First-principles data

## MoN(PF3) on β-Mo2N(001) with both Mo and N atoms in the terminating layer
rev-vdW-DF2 results
remark: a ligand is bound by another atom than usual
work function change on adsorption (one adsorbate per 1.08 nm²): 0.34 eV